| Compound | Symmetry | Case | Method | Result |
|---|---|---|---|---|
| Ta4PtZn2 | Cmmm | (201) surface | r²SCAN | surface energy γ 2.37 J/m² |
| Ag<sub>15</sub>Ba<sub>16</sub>Sb<sub>15</sub>NH | Amm2 | - | HSEsol | theoretical band gap 0.49 eV |
| W<sub>3</sub>PoTe<sub>12</sub>O<sub>48</sub> | P-1 | - | r²SCANh | formation energy -1.13 eV atom⁻¹ |
| Na2SnO3 | C2/c | - | r²SCAN | calculated density 4.90 g cm⁻³; formation energy with respect to competing phases -107 meV/atom; cohesive energy (E<sub>coh</sub>) 4.25 eV atom⁻¹ |
| Ta<sub>3</sub>TiCoO<sub>10</sub> | P4<sub>2</sub>nm | - | r²SCAN | G 86 GPa; elastic modulus 226 GPa |
| Pd<sub>2</sub>Ni | P-3m1 | (0001) surface, slab: large | RPBE | ΔE_O (RPBE) 1.88 eV; OH adsorption energy (RPBE) 1.00 eV; RPBE adsorption energy of O relative to that of OH 0.88 eV |
| Ca<sub>2</sub>BaO<sub>3</sub> | P-3m1 | Ca-site Na (Na<sub>Ca</sub>) | the study of a defect (r²SCAN, against HSE06's band edges, with one trapped carrier's self-interaction removed) | dopant formation energy at mid-gap -0.32 eV |
| GeSbBr | P-3m1 | - | r²SCAN+D4 | G 12 GPa; elastic modulus 30 GPa |